According to HSE06 hybrid DFT, MgCaGe2P4 (I-4) has a computed minimum direct energy gap of 1.631 eV.
At the HSE06+D3(BJ) level, In2Ga2SSe3 (Pm) shows a computed minimum direct energy gap of 1.425 eV, a hole effective mass mh* harmonically averaged over directions of 0.292 m0, a VRH shear modulus G of 20.97 GPa, an E_Hill of 52.28 GPa and a Poisson's ratio νH in the Hill approximation of 0.247.
According to WC, Sr2Pb (Fm-3m) has a computed minimum direct energy gap of 0.449 eV.
According to SCAN, HfRuI6 (P-31m) ((0001) biaxial strain, ε = +1.5%) has a computed minimum direct energy gap of 1.689 eV.
At the HSE06 hybrid DFT level, AgTlGeF6 (P312) shows a computed minimum direct energy gap of 5.129 eV.
According to DSH+SOC, NaAuBaSe2 (P2/c) (in the unit cell of NaAuPbSe2) has a computed minimum direct energy gap of 3.720 eV.
According to HSE06 hybrid DFT, LaZnPO (R-3m) has a computed minimum direct energy gap of 1.982 eV. As measured, LaZnPO (P4/nmm) has a band gap of 1.5 eV (approximate).
At the HSE06 hybrid DFT level, CaBiS2Br (C2/m) (+1% biaxial strain in the (010) plane) shows a computed minimum direct energy gap of 2.939 eV.
According to HSE06 hybrid DFT, CaZrO3 (R-3c) (in the unit cell of SrZrO3) has a computed minimum direct energy gap of 5.245 eV.
According to HSE06 hybrid DFT, TiNH (F-43m) (in the unit cell of ZrNH) has a computed minimum direct energy gap of 1.383 eV.
At the r2SCAN0 level, alpha-B (+1.5% axial strain in the [11-20] direction) shows a computed minimum direct energy gap of 3.339 eV. When B (amorphous) is measured, the smallest direct gap is 1.38 eV (film, from spectral dependence of imaginary permittivity, optical constants).
According to DFT (PBEsol), Cd6SeTe5 (P-4m2) has a computed minimum direct energy gap of 0.556 eV.
According to GW (G0W0@PBEsol), ScBi3Se6 (R3m) has a computed minimum direct energy gap of 1.024 eV.
At the TASK level, Ge3TiO8 (P2/m) shows a computed minimum direct energy gap of 2.264 eV.
At the DFT-LDA level, Rb2HfBr4I2 (C2/m) (-2.4% axial strain in the [010] direction) shows a computed minimum direct energy gap of 2.717 eV.
At the HSE06+D3 level, SeO2 (Pmc21) shows a computed minimum direct energy gap of 5.545 eV.